First-principles data

Calculations on an ordered monolayer of the thiol C4H10S (R-SH → RS* + ½ H2, R = butyl) on Cu(100) (clean surface) (packing density 3.94 molecules/nm², 1 per supercell) with rev-vdW-DF2 (remark: this kind of calculation missed its lab check; without the metal adatoms that real thiolates bind; such changes were mostly too negative) yield a change in work function on coating of -1.62 eV. Calculations on an ordered monolayer of the phosphonic acid C12H27O3P (R-PO(OH)2 → RPO3H* + H*, R = dodecyl, H* on a surface anion) on clean monoclinic HfO2(001) (packing density 3.79 molecules/nm², 1 per supercell) with BEEF-vdW on rev-vdW-DF2 geometries (remark: this kind of calculation missed its lab check; such changes were mostly too negative; includes a rearrangement of the surface) yield a change in work function on coating (the step in the vacuum level, with no band bending) of -1.50 eV.